We ran DD-PBE0 on HSE06 geometries on a complex of cadmium replacing gallium and the nitrogen vacancy in gallium nitride (GaN) (+1 charge state, S = 1/2, symmetry close to Cs) (remark: this charge is never the stable one) and found that its total spin-up minus spin-down population of the Cd atoms is 0.17 electrons, its total spin-up minus spin-down population of the Ga atoms is 0.45 electrons and its total spin-up minus spin-down population of the N atoms is 0.38 electrons.